Computed values

formula, case, method, remark, result
the reaction Rh(C2H4)2(Cp)* → Rh(C2H4)(Cp)* + C2H4* on Rh(211) precovered with 1.7 (Cp) per nm², 1.78 nm² cell, harmonic transition-state theory on rev-vdW-DF2, "this method missed its lab check on clean surfaces' barriers; the layer rearranges into a higher form than its reference, and a lower one may exist; an adsorbate's ring lies on the surface, and has nearly left its metal; an adsorbed state may be short-lived; the search may have missed a lower arrangement of the layer; may be too fast, as any rise to the separated fragments isn't counted", log10 of the forward rate constant in s⁻¹ (200 °C) 12.5; log10 of the forward rate constant in s⁻¹ (300 °C) 12.5; log10 of the forward rate constant in s⁻¹ (400 °C) 12.5
vapor-phase oxidative addition (OA) step W(CO)5 + PH3 → WH(PH2)(CO)5, -, ωB97X-D3(BJ), -, Hirshfeld charge on the W in the first reactant 0.13 e; P-H distance (reacting bond in the second reactant) 1.42 Å; P-H Mayer bond order (reacting bond in the second reactant) 0.98; Hirshfeld charge on the P in the second reactant 0.02 e